First-principles data

We ran r2SCAN on Ba2PdCu2 (C2/m) and found that its unscreened plasma energy of the conduction electrons is 2.74 eV, its minimum unscreened plasma energy over polarizations is 2.33 eV, its lowest-energy plasmon is 6.51 eV, its LSPR quality factor −ε′/ε″ (λ = 633 nm) is 0.10, its total solar absorptance of an opaque surface is 50 % and its daylight transmittance of a 10 nm film is 40 %.

When Sr3Al4Sn2 (P-62m) is calculated with r2SCAN, the unscreened plasma energy of the conduction electrons is 3.53 eV, the minimum unscreened plasma energy over polarizations is 3.08 eV, the lowest-energy plasmon is 12.56 eV, the LSPR quality factor −ε′/ε″ (λ = 633 nm) is 0.07, the total solar absorptance of an opaque surface is 38 % and the daylight transmittance of a 10 nm film is 19 %.

When CuAg2Au (I4/mmm) is calculated with r2SCAN, the unscreened plasma energy of the conduction electrons is 7.96 eV, the minimum unscreened plasma energy over polarizations is 7.71 eV, the LSPR quality factor −ε′/ε″ (λ = 633 nm) is 4.6, the total solar absorptance of an opaque surface is 17 %, the daylight transmittance of a 10 nm film is 54 % and the spectral width of the hyperbolic regime is 0.00 eV.

We ran r2SCAN+rVV10 on Cs3Bi2 (C2/c) and found that its unscreened plasma energy of the conduction electrons is 0.63 eV, its minimum unscreened plasma energy over polarizations is 0.52 eV, its lowest-energy plasmon is 7.35 eV, its total solar absorptance of an opaque surface is 76 %, its daylight transmittance of a 10 nm film is 69 % and its spectral width of the hyperbolic regime is 0.00 eV.

We ran r2SCAN on YSc2HfP4 (P2/m) and found that its unscreened plasma energy of the conduction electrons is 4.25 eV, its lowest-energy plasmon is 17.86 eV, its total solar absorptance of an opaque surface is 59 %, its daylight transmittance of a 10 nm film is 36 %, its spectral width of the hyperbolic regime is 0.00 eV and its average interband ε₂ between 800 and 2500 nm is 5.2.

We ran r2SCAN on Y2Ru2Ga (Immm) and found that its unscreened plasma energy of the conduction electrons is 3.76 eV, its minimum unscreened plasma energy over polarizations is 2.88 eV, its lowest-energy plasmon is 13.42 eV, its total solar absorptance of an opaque surface is 42 %, its daylight transmittance of a 10 nm film is 25 % and its spectral width of the hyperbolic regime is 0.00 eV.

We ran r2SCAN on Ca4PdGe (C2/c) and found that its unscreened plasma energy of the conduction electrons is 2.28 eV, its minimum unscreened plasma energy over polarizations is 1.83 eV, its lowest-energy plasmon is 10.53 eV, its LSPR quality factor −ε′/ε″ (λ = 633 nm) is 0.23, its total solar absorptance of an opaque surface is 48 % and its daylight transmittance of a 10 nm film is 38 %.

When MgHfIrPt (I-4m2) is calculated with r2SCAN, the unscreened plasma energy of the conduction electrons is 5.22 eV, the minimum unscreened plasma energy over polarizations is 2.15 eV, the lowest-energy plasmon is 14.69 eV, the LSPR quality factor −ε′/ε″ (λ = 633 nm) is 0.32, the total solar absorptance of an opaque surface is 37 % and the daylight transmittance of a 10 nm film is 31 %.

When Ba2SrIn2Bi4 (C2/m) is calculated with r2SCAN+rVV10, the unscreened plasma energy of the conduction electrons is 2.89 eV, the minimum unscreened plasma energy over polarizations is 0.77 eV, the lowest-energy plasmon is 10.83 eV, the total solar absorptance of an opaque surface is 56 %, the daylight transmittance of a 10 nm film is 29 % and the spectral width of the hyperbolic regime is 0.35 eV.

When Nb2Pd9Zn (P4/mmm) is calculated with r2SCAN, the unscreened plasma energy of the conduction electrons is 2.19 eV, the minimum unscreened plasma energy over polarizations is 1.80 eV, the lowest-energy plasmon is 9.07 eV, the total solar absorptance of an opaque surface is 38 %, the daylight transmittance of a 10 nm film is 11 % and the spectral width of the hyperbolic regime is 0.00 eV.

When Sr6In5Ga (Cmmm) is calculated with r2SCAN, the unscreened plasma energy of the conduction electrons is 5.34 eV, the minimum unscreened plasma energy over polarizations is 5.20 eV, the lowest-energy plasmon is 10.12 eV, the LSPR quality factor −ε′/ε″ (λ = 633 nm) is 0.96, the total solar absorptance of an opaque surface is 33 % and the daylight transmittance of a 10 nm film is 39 %.

When LaNiAuAl5 (Imm2) is calculated with r2SCAN, the unscreened plasma energy of the conduction electrons is 4.66 eV, the minimum unscreened plasma energy over polarizations is 4.35 eV, the lowest-energy plasmon is 14.67 eV, the total solar absorptance of an opaque surface is 42 %, the daylight transmittance of a 10 nm film is 15 % and the spectral width of the hyperbolic regime is 0.00 eV.